DFT results

Task: estimate the r2SCAN+rVV10 result for KBrCl in C2/m.
Answer: formation energy -1.52 eV/atom